First-principles data

Ca2AuIn (space group P4/mmm) was studied in r2SCAN meta-GGA, where its In NQCC (absolute value) equals 178 MHz and its highest In NQR frequency equals 29.7 MHz. Within r2SCAN meta-GGA, NbNiRhZn (space group I-4m2) is found to have a nearest-neighbour Nb–Ni distance of 2.66 Å, a nearest-neighbour Nb–Rh distance of 2.66 Å and a nearest-neighbour Ni–Zn distance of 2.66 Å. Within r2SCAN meta-GGA, LaZrSbO6 (space group P-31c) is found to have an electron effective mass for density of states calculations of 1.2 m₀, an effective density of states at the conduction band edge at room temperature of 3.2e+19 cm^-3, an energy difference between the first and second conduction bands of 0.00 eV, a hole effective mass of 5.8 m₀, a DOS effective mass m*_DOS (holes) of 8.6 m₀ and a valence-band effective DOS at room temperature of 6.3e+20 cm^-3. ordered Mg2PtIn0.5Al0.5 (space group P-6m2) was studied in r2SCAN meta-GGA, where its E_f equals -0.66 eV atom⁻¹.